First-principles data

Calculations on a film with its surfaces parallel to the (100) planes of BaCuSF (~8 Å thick) with N12-SX yield an ionization potential (IP) of 4.0 eV.
With HISS, we obtain for the rhombohedral Y2NiZnO6 (11-20) surface (R-3) (thickness t = 10.9 Å) an ionization potential (IP) of 7.9 eV.
With r2SCAN+D3(BJ), we obtain for a freestanding sheet of rhombohedral MgTe (R-3m) (2 layers thick) an ionization potential (IP) of 6.0 eV.
With BLYP, we obtain for the (11-20) surface of Ge5SSe3Te (R3m) (4.0 Å film) an ionization potential (IP) of 4.6 eV.